Computed values

## hexagonal Ag2O (P-3m1)
DFT (PBEsol) results
resistivity times mean free path, ρλ (in the basal plane): 10.19 10⁻¹⁶ Ω m²
resistivity times mean free path, ρλ (along c): 9.978 10⁻¹⁶ Ω m²

## rock-salt SnAs, -1% [001] uniaxial strain
r2SCAN meta-GGA results
resistivity times mean free path, ρλ (in the basal plane): 9.778 10⁻¹⁶ Ω m²
resistivity times mean free path, ρλ (along c): 9.343 10⁻¹⁶ Ω m²
energy relative to the unstrained cell: 1.283 meV/atom
uniaxial stress, positive in tension: -1.687 GPa

## Au$_2$K (P6/mmm, No. 191)
DFT (PBEsol) results
resistivity times mean free path, ρλ (in the basal plane): 17.59 10⁻¹⁶ Ω m²
resistivity times mean free path, ρλ (along c): 97.78 10⁻¹⁶ Ω m²

## MoSi2-type Hf2Cu (I4/mmm)
r2SCAN meta-GGA results
resistivity times mean free path, ρλ (in the basal plane): 16.31 10⁻¹⁶ Ω m²
resistivity times mean free path, ρλ (along c): 28.11 10⁻¹⁶ Ω m²

## CuRhWTi (P4mm, No. 99)
r2SCAN meta-GGA results
resistivity times mean free path, ρλ (in the basal plane): 10.67 10⁻¹⁶ Ω m²
resistivity times mean free path, ρλ (along c): 20.91 10⁻¹⁶ Ω m²

## TaWN$_2$ (P3m1, No. 156)
r2SCAN meta-GGA results
resistivity times mean free path, ρλ (in the basal plane): 9.060 10⁻¹⁶ Ω m²
resistivity times mean free path, ρλ (along c): 14.05 10⁻¹⁶ Ω m²

## Au2CuIn (P3m1)
DFT (PBEsol) results
resistivity times mean free path, ρλ (in the basal plane): 12.29 10⁻¹⁶ Ω m²
resistivity times mean free path, ρλ (along c): 12.67 10⁻¹⁶ Ω m²
Poisson's ratio (Hill average): 0.421
longitudinal speed of sound in a polycrystal: 3.271 km/s
transverse speed of sound in a polycrystal: 1.209 km/s
elastic Debye temperature: 158.9 K

## TiAg (P-3m1)
r2SCAN meta-GGA results
resistivity times mean free path, ρλ (in the basal plane): 20.69 10⁻¹⁶ Ω m²
resistivity times mean free path, ρλ (along c): 16.01 10⁻¹⁶ Ω m²

## NiSi$_2$ (Fm$\bar{3}$m, No. 225), -2.25% [001] uniaxial strain
r2SCAN meta-GGA results
resistivity times mean free path, ρλ (in the basal plane): 13.25 10⁻¹⁶ Ω m²
resistivity times mean free path, ρλ (along c): 15.21 10⁻¹⁶ Ω m²
energy relative to the unstrained cell: 2.110 meV/atom
uniaxial stress, positive in tension: -1.940 GPa

## ZnPt (P4/mmm, No. 123), cell parameters taken from NiZn
r2SCAN meta-GGA results
resistivity times mean free path, ρλ (in the basal plane): 12.83 10⁻¹⁶ Ω m²
resistivity times mean free path, ρλ (along c): 6.740 10⁻¹⁶ Ω m²

## Cu3Au-type InPt$_3$, -1.5% isotropic strain within the (001) plane
r2SCAN meta-GGA results
resistivity times mean free path, ρλ (in the basal plane): 9.278 10⁻¹⁶ Ω m²
resistivity times mean free path, ρλ (along c): 10.22 10⁻¹⁶ Ω m²
energy relative to the unstrained cell: 6.283 meV/atom
mean in-plane stress, positive in tension: -4.179 GPa

## NbVCB (P3m1, No. 156)
r2SCAN meta-GGA results
resistivity times mean free path, ρλ (in the basal plane): 8.014 10⁻¹⁶ Ω m²
resistivity times mean free path, ρλ (along c): 7.734 10⁻¹⁶ Ω m²

## CsS$_2$ (I4/mmm, No. 139)
revPBE results
resistivity times mean free path, ρλ (in the basal plane): 40.26 10⁻¹⁶ Ω m²
resistivity times mean free path, ρλ (along c): 11.59 10⁻¹⁶ Ω m²

## D022 Ga$_3$Nb, +1.5% isotropic strain within the (001) plane
DFT (PBEsol) results
resistivity times mean free path, ρλ (in the basal plane): 53.25 10⁻¹⁶ Ω m²
resistivity times mean free path, ρλ (along c): 36.62 10⁻¹⁶ Ω m²
energy relative to the unstrained cell: 7.052 meV/atom
mean in-plane stress, positive in tension: 4.713 GPa

## Ba (Im$\bar{3}$m, No. 229), under uniaxial strain of +2.4% in the [111] direction, other dimensions fixed
DFT-LDA results
resistivity times mean free path, ρλ (in the basal plane): 21.92 10⁻¹⁶ Ω m²
resistivity times mean free path, ρλ (along c): 21.66 10⁻¹⁶ Ω m²
energy relative to the unstrained cell: 3.417 meV/atom
uniaxial stress, positive in tension: 0.873 GPa

## NbVCN (P3m1, No. 156), cell parameters taken from HfNbCN
DFT (PBEsol) results
resistivity times mean free path, ρλ (in the basal plane): 10.35 10⁻¹⁶ Ω m²
resistivity times mean free path, ρλ (along c): 8.685 10⁻¹⁶ Ω m²

## beta-Sn (I4$_1$/amd, No. 141)
r2SCAN meta-GGA results
resistivity times mean free path, ρλ (in the basal plane): 8.207 10⁻¹⁶ Ω m²
resistivity times mean free path, ρλ (along c): 9.591 10⁻¹⁶ Ω m²

## AlB2-type LuB$_2$
DFT (PBEsol) results
resistivity times mean free path, ρλ (in the basal plane): 9.442 10⁻¹⁶ Ω m²
resistivity times mean free path, ρλ (along c): 11.48 10⁻¹⁶ Ω m²
Poisson's ratio (Hill average): 0.128
longitudinal speed of sound in a polycrystal: 6.592 km/s
transverse speed of sound in a polycrystal: 4.307 km/s
elastic Debye temperature: 634.5 K

## hcp Mg (P63/mmc), at 6 GPa
DFT (PBE) results
resistivity times mean free path, ρλ (in the basal plane): 9.958 10⁻¹⁶ Ω m²
resistivity times mean free path, ρλ (along c): 9.046 10⁻¹⁶ Ω m²

## AlB2-type NbB$_2$
DFT (PBEsol) results
resistivity times mean free path, ρλ (in the basal plane): 6.187 10⁻¹⁶ Ω m²
resistivity times mean free path, ρλ (along c): 5.822 10⁻¹⁶ Ω m²

## ZrVC$_2$ (R$\bar{3}$m, No. 166)
r2SCAN meta-GGA results
resistivity times mean free path, ρλ (in the basal plane): 12.94 10⁻¹⁶ Ω m²
resistivity times mean free path, ρλ (along c): 8.890 10⁻¹⁶ Ω m²

## InNa (Fd$\bar{3}$m, No. 227), +1.2% isotropic strain within the (001) plane
DFT (PBEsol) results
resistivity times mean free path, ρλ (in the basal plane): 28.55 10⁻¹⁶ Ω m²
resistivity times mean free path, ρλ (along c): 31.26 10⁻¹⁶ Ω m²
energy relative to the unstrained cell: 0.538 meV/atom
mean in-plane stress, positive in tension: 0.287 GPa

## tetragonal CsO$_2$ (I4/mmm, No. 139)
DFT (PBEsol) results
resistivity times mean free path, ρλ (in the basal plane): 22.67 10⁻¹⁶ Ω m²
resistivity times mean free path, ρλ (along c): 7.980 10⁻¹⁶ Ω m²

## face-centered cubic Ir, +3.6% [001] uniaxial strain
r2SCAN meta-GGA results
resistivity times mean free path, ρλ (in the basal plane): 3.913 10⁻¹⁶ Ω m²
resistivity times mean free path, ρλ (along c): 3.544 10⁻¹⁶ Ω m²
energy relative to the unstrained cell: 27.58 meV/atom
uniaxial stress, positive in tension: 17.01 GPa

## hcp Ag
PBE+rVV10L results
resistivity times mean free path, ρλ (in the basal plane): 7.989 10⁻¹⁶ Ω m²
resistivity times mean free path, ρλ (along c): 8.751 10⁻¹⁶ Ω m²

## γ-VH2 (Fm-3m), -1.5% biaxial strain in the (001) plane
vdW-DF-cx results
resistivity times mean free path, ρλ (in the basal plane): 7.372 10⁻¹⁶ Ω m²
resistivity times mean free path, ρλ (along c): 6.437 10⁻¹⁶ Ω m²
energy relative to the unstrained cell: 3.016 meV/atom
mean in-plane stress, positive in tension: -5.234 GPa

## Cu (Fm-3m), -2.25% biaxial strain in the (001) plane, other dimensions held
DFT (PBE) results
resistivity times mean free path, ρλ (in the basal plane): 6.589 10⁻¹⁶ Ω m²
resistivity times mean free path, ρλ (along c): 6.509 10⁻¹⁶ Ω m²
energy relative to the unstrained cell: 12.08 meV/atom
mean in-plane stress, positive in tension: -7.650 GPa

## hexagonal close-packed Ti, -1.2% isotropic strain within the (0001) plane
DFT (PBEsol) results
resistivity times mean free path, ρλ (in the basal plane): 12.79 10⁻¹⁶ Ω m²
resistivity times mean free path, ρλ (along c): 9.576 10⁻¹⁶ Ω m²
energy relative to the unstrained cell: 3.214 meV/atom
mean in-plane stress, positive in tension: -2.491 GPa

## α-LaC$_2$, +2% biaxial strain parallel to (001), zero out-of-plane strain
r2SCAN meta-GGA results
resistivity times mean free path, ρλ (in the basal plane): 15.58 10⁻¹⁶ Ω m²
resistivity times mean free path, ρλ (along c): 9.469 10⁻¹⁶ Ω m²

## Nb$_2$TaC$_3$ (P$\bar{3}$m1, No. 164)
r2SCAN meta-GGA results
resistivity times mean free path, ρλ (in the basal plane): 8.058 10⁻¹⁶ Ω m²
resistivity times mean free path, ρλ (along c): 8.330 10⁻¹⁶ Ω m²
Poisson's ratio (Hill average): 0.220
longitudinal speed of sound in a polycrystal: 7.854 km/s
transverse speed of sound in a polycrystal: 4.704 km/s
elastic Debye temperature: 692.5 K

## NbZr$_2$CN$_2$ (P$\bar{3}$m1, No. 164)
DFT (PBEsol) results
resistivity times mean free path, ρλ (in the basal plane): 9.861 10⁻¹⁶ Ω m²
resistivity times mean free path, ρλ (along c): 11.79 10⁻¹⁶ Ω m²
Poisson's ratio (Hill average): 0.241
longitudinal speed of sound in a polycrystal: 8.245 km/s
transverse speed of sound in a polycrystal: 4.818 km/s
elastic Debye temperature: 702.2 K

## TiTaNb2 (P4mm)
r2SCAN meta-GGA results
resistivity times mean free path, ρλ (in the basal plane): 4.685 10⁻¹⁶ Ω m²
resistivity times mean free path, ρλ (along c): 6.210 10⁻¹⁶ Ω m²